First-principles data

When gaseous SeS2 (name: selenium disulfide) is calculated with G0W0@ωB97X-D3(BJ)//ωB97X-D3(BJ) (remark: not checked against measurements; spin-contaminated), the binding energy of occupied level 7 (counted from the highest, with levels of like energy grouped) is 22.1 eV and the binding energy of occupied level 8 (counted from the highest, with levels of like energy grouped) is 25.8 eV.